Simulation summary

Formula  Symmetry  System  Functional  Remark  Result
Mg-Bi compound Mg₈Bi  I4/mmm  (110) face, t_film = 13.7 Å  r2SCAN meta-GGA  -  density of states within about 0.2 eV of the Fermi level 0.465 states/eV per atom
Mg2Ga  P-62m  (10-10) surface, 18.7 Å film  vdW-DF2  -  density of states within about 0.2 eV of the Fermi level 0.408 states/eV per atom
Ni₃GeSi(112̄0) surface  P6̄m2  t_film = 11.4 Å  r2SCAN+rVV10  -  density of states within about 0.2 eV of the Fermi level 0.509 states/eV per atom
Ca-Cu-Al compound CaCu₂Al₂  I4/mmm  (100) face, t_film = 8.3 Å  DFT-LDA  doubtful  density of states within about 0.2 eV of the Fermi level 0.505 states/eV per atom
Ca-Pd-Bi compound CaPdBi  -  (100)-oriented slab, roughly 11 angstroms thick, using the ordered phase's crystallographic axes, outermost bismuth atoms replaced by indium  DFT-LDA  -  density of states within about 0.2 eV of the Fermi level 0.438 states/eV per atom
Sc-Al compound ScAl₂  P6/mmm  (112̄0) face, t_film = 8.9 Å  HSE06 hybrid DFT  -  density of states within about 0.2 eV of the Fermi level 0.410 states/eV per atom
PdAgSn2  -  (11-20) film, about 10 Å thick, with Sb for the outermost Sn  HSEsol  -  density of states within about 0.2 eV of the Fermi level 0.281 states/eV per atom
L12 Mn3Sb  Pm-3m  (111) surface, 4.3 Å film  DFT-LDA  -  density of states within about 0.2 eV of the Fermi level 1.193 states/eV per atom; spin polarisation near the Fermi level -38.05 %; largest spin moment on one atom 3.212 μB
Rh-Ni-Al compound RhNi₂Al₃  P4/mmm  (101) face, t_film = 13.8 Å  TM  -  density of states within about 0.2 eV of the Fermi level 0.452 states/eV per atom
HfZn8  I4/mmm  (100) surface, 8.3 Å film  vdW-DF-C09  -  density of states within about 0.2 eV of the Fermi level 0.421 states/eV per atom
Pd-Cu-In compound Pd₄Cu₃In₂  C2/m  (010) face, t_film = 8.1 Å  HISS  -  density of states within about 0.2 eV of the Fermi level 0.272 states/eV per atom
V-Pt compound VPt₇  I4/mmm  (100) face, t_film = 5.8 Å  DFT (PBEsol)  -  density of states within about 0.2 eV of the Fermi level 1.157 states/eV per atom; spin polarisation near the Fermi level 12.52 %; largest spin moment on one atom 0.559 μB